Crystal; Space group; Case; Theory; Remark; Result
BiFeO4; Cmmm, #65; -; PBEsol+DMFT; -; "max. long-lived d moment (PM state) 4.658 μB; largest equal-time local magnetic moment of any d shell 4.693 μB"
Mn6ZnGeN2; P4/mmm; neutral N-on-Zn antisite, 40-atom cell; PBEsol+DMFT; -; "max. long-lived d moment (PM state) 3.445 μB; largest equal-time local magnetic moment of any d shell 3.658 μB"
V3Ru2Fe2; -; (0001) film, about 12 Å thick (on the ordered crystal's own axes); PBEsol+DMFT; -; "max. long-lived d moment (PM state) 1.195 μB; largest equal-time local magnetic moment of any d shell 2.089 μB; m*/m_band 1.974"
Ni5Co3Ti; Imm2, #44; -; PBEsol+DMFT; -; "max. long-lived d moment (PM state) 0.770 μB; largest equal-time local magnetic moment of any d shell 1.610 μB; m*/m_band 2.079"
GaNiCoFe; I-4m2, #119; Au(Co) center, site fraction 1/8; PBEsol+DMFT; -; "max. long-lived d moment (PM state) 2.373 μB; largest equal-time local magnetic moment of any d shell 2.626 μB"
Ti2CrCN2; Immm; neutral N interstitial, 30-atom cell; PBEsol+DMFT; -; "max. long-lived d moment (PM state) 1.935 μB; largest equal-time local magnetic moment of any d shell 2.502 μB"
Al4ZnFe3; P4/mmm, #123; Hg(Zn) center, site fraction 1/4; PBEsol+DMFT; -; "max. long-lived d moment (PM state) 1.306 μB; largest equal-time local magnetic moment of any d shell 2.011 μB"
CoLaC; P2_1/c, #14; (001) facet, 11.1 Å thick layer; PBEsol+DMFT; -; "max. long-lived d moment (PM state) 0.256 μB; largest equal-time local magnetic moment of any d shell 1.460 μB; m*/m_band 1.177"
YRuSi; Pnma; (010) surface, 4.3 Å film; PBEsol+DMFT; -; "max. long-lived d moment (PM state) 0.036 μB; largest equal-time local magnetic moment of any d shell 1.431 μB; m*/m_band 1.054"
Cs2PbPdCl6; Fm-3m; Pt substituting for Pd, 1 in 4; PBEsol+DMFT; -; "max. long-lived d moment (PM state) 0.657 μB; largest equal-time local magnetic moment of any d shell 0.997 μB"
Al2Pd; Fm-3m, #225; Fe(Al) center, site fraction 1/16; PBEsol+DMFT; -; "max. long-lived d moment (PM state) 2.503 μB; largest equal-time local magnetic moment of any d shell 2.732 μB"
Ir8Rh; I4/mmm, #139; -; PBEsol+DMFT; -; "max. long-lived d moment (PM state) 0.065 μB; largest equal-time local magnetic moment of any d shell 1.273 μB; m*/m_band 1.015"
MnLaGe; P4/nmm, #129; -; PBEsol+DMFT; -; "max. long-lived d moment (PM state) 3.583 μB; largest equal-time local magnetic moment of any d shell 3.727 μB"
MnRb2Se2; Ibam, #72; neutral V(Rb) center, supercell of 30 atoms; PBEsol+DMFT; not the ground state; "max. long-lived d moment (PM state) 4.768 μB; largest equal-time local magnetic moment of any d shell 4.793 μB"
Fe4PtPd; F-43m; Au substituting for Fe, 25% Au; PBEsol+DMFT; -; "max. long-lived d moment (PM state) 2.399 μB; largest equal-time local magnetic moment of any d shell 2.677 μB"
Pd2Co3; P-6m2, #187; Fe(Co) center (site 1 of 4), x_Fe = 16.7%; PBEsol+DMFT; -; "max. long-lived d moment (PM state) 2.415 μB; largest equal-time local magnetic moment of any d shell 2.713 μB"
Pt3NbTi2; Imma, #74; (001) facet, 5.9 Å thick layer; PBEsol+DMFT; -; "max. long-lived d moment (PM state) 0.327 μB; largest equal-time local magnetic moment of any d shell 1.821 μB; m*/m_band 1.250"
Ni2CoSe4; C2/m, #12; -; PBEsol+DMFT; -; "max. long-lived d moment (PM state) 0.248 μB; largest equal-time local magnetic moment of any d shell 1.432 μB; m*/m_band 1.365"
YMn2O6; P-31m; -; PBEsol+DMFT; -; "max. long-lived d moment (PM state) 2.476 μB; largest equal-time local magnetic moment of any d shell 2.823 μB"
Zn3Pd2Ti; P4mm, #99; neutral Zn(Pd) center (next to 4 Pd, 4 Ti and 6 Zn), supercell of 24 atoms; PBEsol+DMFT; -; "max. long-lived d moment (PM state) 0.539 μB; largest equal-time local magnetic moment of any d shell 1.783 μB"
Sc2FeAl4Ge2; I4/mmm; (001) surface, 9.4 Å film; PBEsol+DMFT; -; "max. long-lived d moment (PM state) 0.064 μB; largest equal-time local magnetic moment of any d shell 1.600 μB"
AlNiPt2Co2; -; (110) surface slab, ~8 Å thick, outermost Al replaced by B; PBEsol+DMFT; -; "max. long-lived d moment (PM state) 1.741 μB; largest equal-time local magnetic moment of any d shell 1.956 μB"
CoLa2Ba; P-3m1, #164; -; PBEsol+DMFT; -; "max. long-lived d moment (PM state) 0.032 μB; largest equal-time local magnetic moment of any d shell 1.375 μB; m*/m_band 1.023"
FeAlGe; I4mm; Sb substituting for Ge, 1 in 9; PBEsol+DMFT; -; "max. long-lived d moment (PM state) 0.808 μB; largest equal-time local magnetic moment of any d shell 1.801 μB"
Al3Ru2; I4/mmm, #139; -; PBEsol+DMFT; -; "max. long-lived d moment (PM state) 0.023 μB; largest equal-time local magnetic moment of any d shell 1.364 μB; m*/m_band 1.080"
Pb3SnOs4V4Li4; P-43m, #215; -; PBEsol+DMFT; -; "max. long-lived d moment (PM state) 0.130 μB; largest equal-time local magnetic moment of any d shell 1.907 μB"
TaFe4Zn; F-43m; neutral Zn vacancy, 24-atom cell; PBEsol+DMFT; -; "max. long-lived d moment (PM state) 1.066 μB; largest equal-time local magnetic moment of any d shell 2.024 μB"
Ni4MnY2P3; P-4m2, #115; -; PBEsol+DMFT; -; "max. long-lived d moment (PM state) 3.449 μB; largest equal-time local magnetic moment of any d shell 3.616 μB"
InNiCoHf; F-43m, #216; Fe(Ni) center, site fraction 1/8; PBEsol+DMFT; -; "max. long-lived d moment (PM state) 0.732 μB; largest equal-time local magnetic moment of any d shell 1.817 μB"
Al2CoFe; -; (110) surface slab, ~8 Å thick, outermost Co replaced by Ni; PBEsol+DMFT; -; "max. long-lived d moment (PM state) 1.509 μB; largest equal-time local magnetic moment of any d shell 2.078 μB; m*/m_band 2.682"
D03-ordered AlFe3; -; vanadium-for-Fe substitution (next to 4 Al and 4 Fe), site fraction 1/24; PBEsol+DMFT; -; "max. long-lived d moment (PM state) 2.205 μB; largest equal-time local magnetic moment of any d shell 2.533 μB"
Ni3Rh; P6_3/mmc, #194; -; PBEsol+DMFT; -; "max. long-lived d moment (PM state) 0.293 μB; largest equal-time local magnetic moment of any d shell 1.234 μB; m*/m_band 1.857"